Calculated properties

Within r2SCAN+U, CaCu₂O₄ [I4₁/a] is found to have a modulus of rigidity of 59 GPa and a Young's modulus of elasticity of 153 GPa.
MgI₂ (0001)/HfS₂ (0001) was studied in r2SCAN+rVV10, where its W_sep equals 0.202 J/m2, its minimum interfacial distance equals 3.70 Å and its dipole-induced potential shift at the interface equals -0.110 eV.
Within r2SCAN+rVV10, P-31m Ta2N(10-10) on Pnnm FeP2(010) is found to have a minimum interfacial distance of 2.35 Å and a dipole-induced potential shift at the interface of -0.938 eV.
PrIr₄Ga [P6/mmm] (partner: Cu(111), face: (0 0 1)) was studied in a learned potential, on a structure that it relaxed and DFT didn't, where its work of adhesion to Cu(111) from a machine-learning potential (structure relaxed with the potential, not with DFT) equals 3.92 J/m2.
Within r2SCAN+rVV10, hexagonal GaN (101̄0)/Zn₂PN₃ (100) is found to have a W_sep of 1.46 J/m2, a minimum interfacial distance of 2.00 Å and a dipole-induced potential shift at the interface of 0.239 eV.
the ZrSeS/HfSe₂ vdW heterojunction was studied in HSE06 with r2SCAN's spin-orbit shift, where its calculated E_g(HfSe₂) equals 1.13 eV and its calculated E_g(ZrSeS) equals 1.38 eV.
Within HSE06+SOC, In0.1875Ga0.8125As0.5625P0.4375/AlAs on GaAs(001) is found to have a ΔE_c (AlAs relative to In₀.₁₈₇₅Ga₀.₈₁₂₅As₀.₅₆₂₅P₀.₄₃₇₅) of 0.0394 eV, a ΔE_v (In₀.₁₈₇₅Ga₀.₈₁₂₅As₀.₅₆₂₅P₀.₄₃₇₅ relative to AlAs) of 0.410 eV, a calculated E_g(In₀.₁₈₇₅Ga₀.₈₁₂₅As₀.₅₆₂₅P₀.₄₃₇₅) of 1.52 eV and a calculated E_g(AlAs) of 1.97 eV.
Pm-3m ScPt3(100) on P42/mmc PtS(112) was studied in r2SCAN+rVV10 (remark: this method failed a lab check: work of separation), where its W_sep equals 2.94 J/m2.
AlGaAs₂ (100) [zincblende (110)]/Li₃NbO₄ (110) was studied in r2SCAN+rVV10, where its W_sep equals 0.793 J/m2, its minimum interfacial distance equals 1.83 Å and its dipole-induced potential shift at the interface equals 1.68 eV.
Within r2SCAN+rVV10 with HSE06 band edges, AlN (112̄0) covered by NbGa₃ (112) (remark: this method failed a lab check: a barrier's change between two metals on one substrate) is found to have a Schottky barrier height for electrons of 2.72 eV and a Schottky barrier height for holes of 2.92 eV.
Within r2SCAN+rVV10, Fm-3m TiN(100) on P43212 SiO2(001) is found to have a minimum interfacial distance of 1.92 Å.
Pd (111)/Pm (0001) was studied in r2SCAN+rVV10, where its W_sep equals 4.34 J/m2, its minimum interfacial distance equals 2.54 Å and its work function difference (Pd minus Pm) equals 1.98 eV.
Within r2SCAN+rVV10, CuInS₂ (101)/YCuS₂ (100) is found to have a W_sep of 0.895 J/m2, a minimum interfacial distance of 2.47 Å and a dipole-induced potential shift at the interface of 0.399 eV.
MoSe₂ monolayer/VS₂ was studied in r2SCAN+rVV10 with HSE06 band edges (remark: this method failed a lab check: a barrier's change between two contacts, against spectra), where its Schottky barrier height for electrons equals 1.48 eV and its Schottky barrier height for holes equals 0.327 eV.
Ta (110) on an YF₃ (001) substrate was studied in r2SCAN+rVV10 (remark: this method failed a lab check: a work of adhesion's change between two substrates), where its W_sep equals 1.12 J/m2, its work of adhesion (limited to the metal's work of cohesion) equals 1.12 J/m2 and its contact angle equals 128 degrees.
Within r2SCAN+rVV10, CoSi₂ (111)/MgO₂H₂ (0001) is found to have a minimum interfacial distance of 2.54 Å and a dipole-induced potential shift at the interface of 0.858 eV.